{"compound": "PtPd2Co2", "space_group": "Immm, orthorhombic", "method": "r2SCAN meta-GGA", "ratio of absorption cross-section to particle volume for a small sphere suspended in water at wavelengths of 400 to 700 nm [μm²/μm³]": 14, "ratio of absorption cross-section to particle volume for a small sphere suspended in water at wavelengths of 700 to 1350 nm [μm²/μm³]": 3.4}